Computed values

AlB2-type HfB2 (P6/mmm), Pd substituting for Hf, 1 in 8 by v2-sregTM -> average DOS within approximately ±0.4 eV of the Fermi level 0.171 states/eV per atom
Ta5Rh (Cmmm), neutral Rh-on-Ta antisite (next to 2 Rh and 12 Ta), 36-atom cell by optPBE-vdW -> average DOS within approximately ±0.4 eV of the Fermi level 0.811 states/eV per atom